We ran HISS on the point defect P_{N} in β-Si3N4 (on N bonded to 3 Si at 1.74 Å on average, magnetization 0 μB per cell at charge 0 and 1 μB per cell at charge -1) (remark: one charge is never the lowest (negative U)) and found that its mass-weighted lattice relaxation ΔQ between the 0 and -1 charge states is 2.31 amu^½ Å and its maximum atomic displacement between charge states 0 and -1 is 0.26 Å.
We ran RPBE on Ti on Al's site in Al3Sc (Pm-3m) (remark: it's magnetic in only some functionals) and found that its Ti defect site moment along the supercell's total magnetic moment is 0.97 μB.
When an N atom (bonded to H, and to 3 Ru of the surface) of intact adsorbed NH on Ru(0001), with a full layer of H in fcc hollows (coverage 0.99 per nm²) is calculated with RPBE ΔSCF on r2SCAN+rVV10 geometries (remark: not checked against measurements; at best metastable, as a reacted form is lower; a bond of the surface opens), the shift in N 1s core ionisation energy (binding energy plus adsorbate-free surface work function) relative to nitrogen attached to 3 H in NH3 gas is -3.15 eV.
When the gas-phase reaction Rh(hfac)(chd) → Rh(chd) + hfac (chd: 1,3-cyclohexadiene, hfac: hexafluoroacetylacetonato) is calculated with CCSD(T)//PBE0-D3(BJ) (remark: not checked against measurements; a structure keeps a stray imaginary mode), the bond dissociation enthalpy at 298 K is 499.7 kJ/mol.
When BaPb (Cmcm) (axes c < a < b) is calculated with PBEsol + Boltzmann transport with electron-phonon scattering (remark: the same calculation in r2SCAN missed its lab check), the ρa(295 K), phonon-limited is 47.9 μΩ cm, the b-axis phonon-limited resistivity at 295 K is 180 μΩ cm, the phonon-limited electrical resistivity along c at 295 K is 31.7 μΩ cm, the phonon-limited electrical resistivity at 295 K from the direction-averaged conductivity is 51.7 μΩ cm and the electron mean free path at 295 K, ρλ/ρph is 8.59 nm.
We ran ωB97M(2)//PBE0-D3(BJ) on the gas-phase reaction LaEt3 + NH3 → LaEt2(NH2) + C2H6 (remark: not checked against measurements) and found that its enthalpy change of the reaction at 298 K is -112.6 kJ/mol.
When O3 on CH2CHCH2/Rh(111) at a precoverage of 2.0 CH2CHCH2/nm² (surface cell area 1.01 nm²) is calculated with RPBE//rev-vdW-DF2 (remark: the same calculation in rev-vdW-DF2 missed its lab check on clean surfaces; a stray imaginary mode, so a lower structure may lie near; an adsorbed state may be short-lived; it may split as it lands), the binding energy to the surface (negative if bound) is -1.81 eV.
We ran PBE0-D3(BJ)/SMD//B3LYP-D4 on the aqueous cleavage of the Si-Ge bond of SiH(GeH3)(SiH3)-GeH3 (a cluster model of SiGe) by OH⁻ (3 further explicit waters, etchant at 1 mol/L, direct path with no adduct) (remark: this method missed its lab check; the change with temperature is unreliable; ωB97M-V's barriers for Ge and SiGe are far above those from measured etch rates) and found that its log10 of the Eyring rate constant per bond (s⁻¹) at 80 °C and 1 M etchant is 0.7.
When CH3CHCH(a) → CH2CHCH(a) + H(a) on NiAl(110)-Al/Ni is calculated with harmonic transition-state theory on r2SCAN+rVV10//rev-vdW-DF2 (remark: the same calculation in rev-vdW-DF2 missed its lab check on barriers), the decadic logarithm of the forward rate coefficient in s⁻¹ at 200 °C is 0.2, the decadic logarithm of the forward rate coefficient in s⁻¹ at 300 °C is 2.3, the decadic logarithm of the forward rate coefficient in s⁻¹ at 400 °C is 3.9 and the log10 of the reverse rate coefficient in s⁻¹ per surface site at 300 °C, for unit coverages of the reacting species is 3.1.
When tetragonal (P4mm) KNbO3(001) sandwiched between VO2-terminated SrVO3(001) electrodes under short-circuit conditions (17 cation planes thick, ending in KO, cubic perovskite SrVO3 strained to fit the film, abrupt single-domain model, planes counted from the interface that the polarization points away from) is calculated with r2SCAN+rVV10 (remark: not checked against measurements), the polar cation–anion off-centring along the film normal in cation layer 7 is 0.10 Å, the polar cation–anion off-centring along the film normal in cation layer 8 is 0.15 Å, the polar cation–anion off-centring along the film normal in cation layer 9 is 0.10 Å, the polar cation–anion off-centring along the film normal in cation layer 10 is 0.15 Å, the polar cation–anion off-centring along the film normal in cation layer 11 is 0.09 Å and the polar cation–anion off-centring along the film normal in cation layer 12 is 0.15 Å.
We ran DD-r2SCAN on the point defect S_{O} in monoclinic InGaZnO4 (P2/m) (cation-ordered structure, O site coordinated by 1 Ga + 3 In, average distance 2.15 Å, total magnetic moment 0 μB for q = +6 and 1 μB for q = +5, metastable configuration for q = +6) (remark: it has rearranged away from the named sites; the same atoms are lower as another defect; one charge is never the lowest (negative U); an unsure charge correction; the carrier changes its orbital on the way; such barriers missed their lab check, and real ones can be far lower) and found that its classical hole-capture energy barrier from the crossing of the configuration-coordinate curves, initial charge +5 is 0.04 eV.
When a surface Ti atom (bonded to H and 8 Si; level with the adsorbate-free surface's top heavy atom) beside intact adsorbed SiH2Cl2 on clean C54 TiSi2(001) surface (0.64 nm⁻² coverage) is calculated with r2SCAN on r2SCAN+rVV10 geometries (remark: the thin slab distorts; the surface is metastable, as it has a lower form; at best metastable, as a reacted form is lower), the initial-state Bader charge of Ti (no core hole) is 1.28 e and the Bader charge of Ti with the core hole (hole charge included) is 0.87 e.